According to r²SCAN+rVV10, monoclinic Cs4Sn2Te7 (No. 15) has a magnetic moment per atom of 0.00 Bohr magnetons per atom.

When VO2 (P21/c) is measured, the density is 4.65 g/cm³ (specific gravity) and the cohesive energy is 5.96 eV per atom (heats of formation). According to r2SCAN, VO2(M1) has a ρ_calc of 4.72 g/cm3, a ΔE vs. competing phases of 14 meV atom⁻¹ and a crystal binding energy relative to isolated atoms of 6.06 eV/atom.

According to HSE06, monoclinic Y6Pt2C (No. 12) has a formation energy of -0.74 eV/atom.

According to r2SCAN, the (10-12) surface of hexagonal ordered Hf0.75Zr0.25 (No. 194) has an electron work function of 3.58 eV.